First-principles data

We ran r2SCAN meta-GGA on orthorhombic TiTaO4 (010) (space group Cmmm) (O termination above TiTaO2) and found that its mean in-plane tensile surface stress is 1.7 N/m. We ran r2SCAN+rVV10 on monoclinic SiSeS (20-1) (space group C2/m) (S termination above Se) and found that its mean in-plane tensile surface stress is -0.1 N/m. We ran r2SCAN meta-GGA on tetragonal CaLaMg (100) (space group P4/nmm) (a half-occupied layer of CaLaMg termination above CaLaMg) and found that its mean in-plane tensile surface stress is 0.7 N/m. We ran r2SCAN+U on tetragonal CoSb2O6 (001) (space group P42/mnm) (a half-occupied layer of CoO2 termination above SbO2) and found that its mean in-plane tensile surface stress is -0.7 N/m. When orthorhombic YRhGe2 (103) (space group Immm) (YGe2 termination above 2 Ge) is calculated with r2SCAN meta-GGA, the mean in-plane tensile surface stress is 1.7 N/m. When the (0001) surface of Mg3In (space group P63/mmc) (ending in Mg3In over Mg3In) is calculated with r2SCAN meta-GGA, the mean in-plane tensile surface stress is 0.9 N/m. When orthorhombic AuGa (011) (space group Pnma) (Ga termination above Au) is calculated with r2SCAN meta-GGA, the mean in-plane tensile surface stress is 0.3 N/m. When tetragonal RuIn3 (111) (space group P42/mnm) (a half-occupied layer of In termination above In) is calculated with r2SCAN meta-GGA, the mean in-plane tensile surface stress is 1.6 N/m. When tetragonal CdSiAs2 (112) (space group P-4m2) (As termination above CdSi) is calculated with r2SCAN meta-GGA, the mean in-plane tensile surface stress is 0.7 N/m. When triclinic CuV2O6 (101) (space group P-1) (O termination above 2 O) is calculated with r2SCAN meta-GGA, the mean in-plane tensile surface stress is 1.0 N/m. We ran r2SCAN meta-GGA on orthorhombic CaMgAg (101) (space group Pnma) (CaAg termination above Ca) and found that its mean in-plane tensile surface stress is 0.6 N/m. When orthorhombic Mn2SnS4 (201) (space group Cmmm) (Mn2SnS4 termination above Mn2SnS4) is calculated with r2SCAN meta-GGA, the mean in-plane tensile surface stress is 0.6 N/m. When monoclinic Y2Rh2In3 (31-1) (space group C2/m) (Rh termination above Y) is calculated with r2SCAN meta-GGA, the mean in-plane tensile surface stress is 1.2 N/m. We ran r2SCAN meta-GGA on tetragonal TiMnAl2 (100) (space group P4/mmm) (a half-occupied layer of Al termination above TiMn) and found that its mean in-plane tensile surface stress is 0.8 N/m. We ran r2SCAN meta-GGA on tetragonal Y2Cu2In (201) (space group P4/mbm) (Cu termination above Y) and found that its mean in-plane tensile surface stress is 0.8 N/m. When Heusler Cu2HfAl (100) (space group Fm-3m) (a half-occupied layer of Cu termination above HfAl) is calculated with r2SCAN meta-GGA, the mean in-plane tensile surface stress is 2.2 N/m. When the (001) surface of La2ZnGa10 (space group I4/mmm) (ending in half a plane of Zn over 2 Ga) is calculated with r2SCAN meta-GGA, the mean in-plane tensile surface stress is 3.8 N/m. We ran r2SCAN meta-GGA on cubic Rb2B12H12 (111) (space group Fm-3) (3 H termination above Rb) and found that its mean in-plane tensile surface stress is 0.1 N/m. When orthorhombic LiTaO3 (010) (space group Pnma) (a half-occupied layer of Li termination above O) is calculated with r2SCAN meta-GGA, the mean in-plane tensile surface stress is 1.2 N/m. When Heusler ScCu2In (100) (space group Fm-3m) (a half-occupied layer of Cu termination above ScIn) is calculated with r2SCAN meta-GGA, the mean in-plane tensile surface stress is 1.2 N/m. When monoclinic MgNb3O8 (010) (space group Cm) (a half-occupied layer of MgNb3O8 termination above MgNb3O8) is calculated with r2SCAN meta-GGA, the mean in-plane tensile surface stress is 1.5 N/m. We ran r2SCAN meta-GGA on the (100) surface of SmRhSi3 (space group I4mm) (ending in SmRhSi3 over SmRhSi3) and found that its mean in-plane tensile surface stress is 2.3 N/m. When the (100) surface of LaNiPtGa2 (space group P4/nmm) (ending in LaNiPtGa2 over LaNiPtGa2) is calculated with r2SCAN meta-GGA, the mean in-plane tensile surface stress is 1.1 N/m. We ran r2SCAN meta-GGA on the (001) surface of Pt3Ge2 (space group Pnma) (ending in 2 Ge (out of Pt4Ge4) over Pt, Pt4Ge2 (out of Pt4Ge4) and Pt) and found that its mean in-plane tensile surface stress is 1.1 N/m.